Simulation summary

β-Si3N4(0001) with 6.0 NH2 and 6.0 NH per nm², loss peak (mostly the N-H stretch of hydrogen-bonded NH2 bonded to two Si; the lower in wavenumber of 2 such) in the infrared difference spectrum (after less before, reacting groups only, field normal to the surface, 20 cm-1 line width) of the step N-MoCl4* + NH3 → N-MoCl3(NH2)* + HCl (earlier: MoCl5 binds at N-H and loses Cl as HCl; one surface proton had also moved), 1.5 nm² cell; r2SCAN+rVV10 (remark: not checked against measurements; the product may have lower forms); infrared (IR) absorption intensity lost per simulation cell, as for one line of the same height 15 km/mol
otherwise hydrogen-terminated Ge(110) surface, loss peak (mostly the Ge-H stretch of GeH bonded to three Ge) in the infrared difference spectrum (after less before, reacting groups only, field normal to the surface, 20 cm-1 line width) of the step SiH3CH3(g) → SiH2CH3* + H* (at two bonded surface atoms (bare Ge and bare Ge)), lateral cell size 1.4 nm²; r2SCAN+rVV10 (remark: not checked against measurements; this method's intensities are noisy on Si and Ge, and weak ones by twofold or more; the product may have lower forms); infrared (IR) absorption intensity lost per simulation cell, as for one line of the same height 8.3 km/mol
otherwise hydrogen-terminated Si(110) surface, loss peak (mostly the Si-H stretch of SiH bonded to three Si) in the infrared difference spectrum (after less before, reacting groups only, field normal to the surface, 20 cm-1 line width) of the step SiH2Cl* → SiH* + HCl(g) (at two bonded surface atoms (Ge-SiH2Cl and Ge-H)), lateral cell size 1.3 nm²; r2SCAN+rVV10 (remark: not checked against measurements; this method's intensities are noisy on Si and Ge, and weak ones by twofold or more; the product may have lower forms); infrared (IR) absorption intensity lost per simulation cell, as for one line of the same height 8.0 km/mol
(101)-oriented alpha-cristobalite SiO2 with 4.9 Q3 Si-OH surface sites per nm², loss peak (mostly the O-H stretch of weakly hydrogen-bonded OH bonded to Si) in the infrared difference spectrum (after less before, reacting groups only, field normal to the surface, 20 cm-1 line width) of the step O-H* + HfBr4 → O-HfBr3* + HBr, lateral cell size 1.6 nm²; r2SCAN+rVV10 (remark: not checked against measurements; the product may have lower forms); infrared (IR) absorption intensity lost per simulation cell, as for one line of the same height 36 km/mol
AlN(10-10), with one NH2 on each top Al and one H on each top N, loss peak (mostly the N-H stretch of weakly hydrogen-bonded NH bonded to three Al) in the infrared difference spectrum (after less before, reacting groups only, field normal to the surface, 20 cm-1 line width) of the step N-H* + Hf(NEtMe)4 → N-Hf(NEtMe)3* + HNEtMe, 0.9 nm² cell; r2SCAN+rVV10 (remark: not checked against measurements; noisy force constants; the product may have lower forms); infrared (IR) absorption intensity lost per simulation cell, as for one line of the same height 16 km/mol
hydroxylated m-HfO2(-111) with 2.3 terminal and 2.3 bridging OH groups per nm², loss peak (mostly the O-H stretch of OH bonded to Hf) in the infrared difference spectrum (after less before, reacting groups only, field normal to the surface, 20 cm-1 line width) of the step O-H* + HfI4 → O-HfI3* + HI, lateral cell size 1.3 nm²; r2SCAN+rVV10 (remark: not checked against measurements; the product may have lower forms); infrared (IR) absorption intensity lost per simulation cell, as for one line of the same height 37 km/mol